Calculated properties

| Formula | Symmetry | System | Functional | Remark | Result | expt. |
|---|---|---|---|---|---|---|
| FRuTe | P3m1 | - | LDA (VWN) | - | magnetic moment 0.32 μB per atom | - |
| LaPtIn3 | Fmm2 | - | GGA-PBEsol | - | computed band gap Eg 0.00 eV | - |
| low-temperature orthorhombic sodium cyanide | Pmmn | - | r2SCAN meta-GGA | - | ΔEf -0.35 eV per atom | NaCN (Fm-3m): formation enthalpy -87 kJ/mol (298 K) |
| Lu2CN2O2 | P-3m1 | - | GGA-PBEsol | - | average volume per atom 13.0 A^3/atom | - |
| C₃TiZr₂ | Immm | - | HSE06 hybrid DFT | - | computed band gap Eg 0.00 eV | - |
| HfS₆Sn₂ | R-3 | - | vdW-DF | - | hole effective mass (harmonic mean over directions) 0.721 m_e; Voigt–Reuss–Hill shear modulus 15.67 GPa; E_VRH 39.22 GPa; elastic modulus C11 99.13 GPa; elastic modulus C12 29.08 GPa | - |
| barium yttrium tantalate | C2/m | - | r2SCAN meta-GGA | doubtful | electron effective mass m* 0.66 m_e | - |
| ordered SiMo₀.₅W₀.₅O₅ | P-1 | - | B1WC | - | computed band gap Eg 3.39 eV | - |
| Ga₂Mn | P6/mmm | - | rSCAN | - | electronic density of states near the Fermi level (within about 0.4 eV) 0.430 states/eV per atom; maximum atom-resolved spin moment 3.892 μB | - |
| Ag₂AlBaMg | Imm2 | - | HSE06 hybrid DFT | - | ΔEf -0.17 eV per atom | - |
| As₄Hf₃ | I-43d | - | PET-OMat-S (machine-learned potential) | - | incompressibility 120 GPa | - |
| BiSe₃Sn | R-3 | - | r2SCAN+D3(BJ) | - | mass density 6.381 g/cm³; mean nearest-neighbor separation 2.639 Å; cell parameter a 7.031 Å; cell parameter along the c axis 20.59 Å; average of the 4 shortest interatomic distances from the Sn site 2.598 Å | - |
| I₄In₂Sn | C2/m | at a pressure of 0.5 GPa | GGA-PBEsol | without LO-TO splitting | maximum zone-center phonon frequency (no LO-TO splitting) 111 cm-1 | - |
| Sr2ZnCd3Al2Si2 | C2 | - | SG4 | - | ΔEf -0.26 eV per atom | - |
| ordered Hg₀.₅Zn₀.₅Se₀.₅S₀.₅ | Cc | +1.2% [010] uniaxial strain | DSH | - | computed Eg (direct) 1.473 eV | - |
| WC-type niobium nitride | P-6m2 | - | HSE12 | - | electronic density of states near the Fermi level (within about 0.2 eV) 0.024 states/eV per atom | - |